Computed values

orthorhombic TlPS3 [Immm]
functional: rSCAN
calculated smallest direct gap: 2.020 eV

orthorhombic C3S2 [Cmce]
functional: r²SCAN
calculated smallest direct gap: 2.082 eV

BClBrI [P21/m], +0.5% biaxial strain in the (010) plane
functional: PBE0
calculated smallest direct gap: 5.428 eV

monoclinic Ti2ZnBr4 [C2/m], cell parameters taken from Ti2HgBr4
functional: HSE12s
calculated smallest direct gap: 0.571 eV

triclinic C18H12N2S2 [P-1]
functional: r2SCAN+D3(BJ)
calculated smallest direct gap: 0.889 eV

rhombohedral SrP2PtO6 [R-3], cell parameters taken from SrB2PtO6
functional: HSE
calculated smallest direct gap: 2.789 eV
median energy of the optical transitions: 8.212 eV

hexagonal HfSSe [P6_3mc]
functional: r2SCAN+rVV10
calculated smallest direct gap: 1.905 eV

rhombohedral SnGeO3 [R-3]
functional: LDA
calculated smallest direct gap: 2.931 eV

trigonal In6P3AsSb2 [P3m1], +2% uniaxial strain parallel to [0001]
functional: M06-HF
calculated smallest direct gap: 4.069 eV

Ba3MoO6 [C2/m]
functional: GGA-PBEsol
calculated smallest direct gap: 2.430 eV

monoclinic LuTaSe4 [P2/c]
functional: HSE
calculated smallest direct gap: 1.238 eV
median energy of the optical transitions: 3.987 eV

monoclinic XeC2O4F2 [C2/m], P = 1.5 GPa
functional: v2-sregTM
calculated smallest direct gap: 3.305 eV

tetragonal CuAgB2Se4 [I-4]
functional: HSE
calculated smallest direct gap: 2.659 eV

monoclinic NaGaCr2O8 [C2/m]
functional: r2SCAN0
calculated smallest direct gap: 4.599 eV

CdHgSSe [P3m1], -0.8% biaxial strain in the (0001) plane
functional: r²SCAN
calculated smallest direct gap: 0.219 eV

tetragonal ordered BaZr0.5Ti0.5N2 [P4mm]
functional: HSE
calculated smallest direct gap: 1.956 eV